Computed values

r2SCAN run on Au2GaPdSc4 (R-3m, rhombohedral) finished: V/N = 18.9 A^3/atom
LDA run on CaGa4Mg (P6/mmm, hexagonal) finished: near-Fermi-level density of states (DOS, window half-width ≈ 0.2 eV) = 0.405 states/eV per atom
HSE06 run on AsRuSe (P2_1, monoclinic), under biaxial strain of +3% in the (001) plane, other dimensions fixed finished: computed E_gap = 1.71 eV
r2SCAN run on Lu3Sb4Sc (Pm-3m, cubic), +3% strain along [111], no Poisson relaxation finished: avg. NN distance r_NN = 3.046 angstrom, minimum distance from Sc to its nearest neighbors = 3.046 angstrom, maximum distance from Sc to its first-shell neighbors = 3.046 angstrom
PBEsol run on AlIr3 (I4/mcm, tetragonal), at 5 GPa finished: near-Fermi-level density of states (DOS, window half-width ≈ 0.2 eV) = 0.761 states/eV per atom
PBEsol run on InSr2Te4Y (P2/m, monoclinic) finished: V/N = 33.7 A^3/atom
PBEsol run on La2Pt5Si2 (P4/mmm, tetragonal) finished: bulk modulus B = 143 GPa
LDA run on MgHg2STe2 (Cm), at 2 GPa finished: computed E_gap = 0.00 eV
PBEsol run on Sb3GaS4Te2 (Cm) finished: near-Fermi-level density of states (DOS, window half-width ≈ 0.2 eV) = 0.249 states/eV per atom
PBEsol run on BrCl3Cs2Yb (Cmme, orthorhombic) finished: G_H = 8.69 GPa, VRH-averaged elastic modulus E = 22.72 GPa, highest Γ-point phonon frequency of the simulation cell = 267.6 cm⁻¹, energy difference ΔE with respect to the Immm ordered configuration = -3.019 meV/atom, Poisson's ratio ν_H in the Hill approximation = 0.306, speed of sound (longitudinal, polycrystalline) = 2.734 km s⁻¹
PBEsol run on Al4InN2Sb3 (R3m, rhombohedral) finished: near-Fermi-level density of states (DOS, window half-width ≈ 0.2 eV) = 0.280 states/eV per atom
GLLB-SC run on Hf2Pt2S3Se5 (P3m1, trigonal) finished: electron effective mass m* = 0.59 m0
SevenNet-0 (machine-learned potential) run on Co3GeO4 (I-42m, tetragonal) finished: bulk modulus B = 103 GPa
SevenNet-0 (machine-learned potential) run on CPb5Si8 (R3m, rhombohedral) (remark: without LO-TO splitting) finished: highest Γ-point phonon frequency = 668 cm⁻¹
rMS-RPBEl run on Mn2V2Cr3Ru (Pmmm) (remark: doubtful) finished: near-Fermi-level density of states (DOS, window half-width ≈ 0.2 eV) = 0.432 states/eV per atom, spin polarisation near the Fermi level = 61.65 %, largest local magnetic moment (spin contribution) = 3.246 μB
SCAN+rVV10 run on AsS (P63/mmc) finished: ΔE_f = 0.24 eV atom⁻¹ [measured: AsS (realgar, P21/c): formation enthalpy = -30.9 kJ/mol, or -0.16 eV/atom (298.15 K)]
vdW-DF2 run on tin carbide (Imm2, orthorhombic) finished: near-Fermi-level density of states (DOS, window half-width ≈ 0.2 eV) = 0.236 states/eV per atom
BEEF-vdW run on IrNi3Pt4Si4 (Pm, monoclinic) finished: near-Fermi-level density of states (DOS, window half-width ≈ 0.4 eV) = 0.252 states/eV per atom
r2SCAN run on AlCu2Ga4InLa2 (Pmm2, orthorhombic), with the lattice vectors of La2Au2AlInGa4 finished: bulk modulus B = 59 GPa
PBEsol run on InSc2Se (R-3m, rhombohedral), ε_[11-20] = -1.5%, uniaxial finished: V/N = 21.6 A^3/atom
r2SCAN run on NiCu5Sn2 (Pmm2) finished: ρ_calc = 9.276 g/cm^3, avg. NN distance r_NN = 2.604 angstrom, lattice parameter a = 4.299 angstrom, lattice parameter b = 5.392 angstrom, cell parameter along the c axis = 4.741 angstrom, ⟨d⟩ from the Ni site to its 12 NNs = 2.680 angstrom
PBEsol run on MgCdHg2Se4 (R3m), R3m order with 30% unlike pairs finished: energy relative to the R3m ordering with 20% unlike pairs = 0.461 meV/atom
r2SCAN run on CdHgTe8Zn6 (Cm, monoclinic), ε_[010] = -1.5%, uniaxial finished: maximum distance from Cd to its first-shell neighbors = 2.816 angstrom, mean ε_trans = 0.422 %
v2-sregTM run on Cl6HgMnNa2 (R3, rhombohedral), ferromagnetic (0001) sheets with alternating magnetization finished: largest local magnetic moment (spin contribution) = 4.433 μB